Task: estimate the PBEsol on HSE06 geometries result for the complex formed by a Fe dopant on a Ga site and a N vacancy (Fe(Ga)–V(N)) in GaN (charge +1, spin 5/2, about Cs symmetry, nucleus: Ga with 4 N at 1.94 to 1.96 Å, 3.19 Å from the atom with the most spin, mean of 2 alike) (remark: the isotropic part lacks core polarization).
Answer: gallium-69 contact hyperfine constant 11.4 MHz and dipolar hyperfine coupling T(⁶⁹Ga) (A∥ = A_iso + 2T) 1.55 MHz

Q: What does r²SCAN on HSE06 geometries give for interstitial N (N(i)) in β-Ga2O3 (charge +2, spin 1/2, about C1 symmetry, nucleus: Ga with 4 O at 1.83 to 1.89 Å, 2.86 Å from the atom with the most spin) (remark: the isotropic part lacks core polarization; in a test radical the isotropic part was over 25% off the all-electron value)?
A: The gallium-69 contact hyperfine constant is -7.83 MHz and the dipolar hyperfine coupling T(⁶⁹Ga) (A∥ = A_iso + 2T) is 0.94 MHz.